Crystal  Symmetry  Method  Result
Ca2Pb2MgSnTe6  C2/m, no. 12  HSE06  theoretical minimum vertical gap between the valence and conduction bands 1.45 eV; theoretical energy gap including spin-orbit interaction 0.83 eV
Sc4Ru4Ga  I4mm, no. 107  r²SCAN  volume 16 Å³ per atom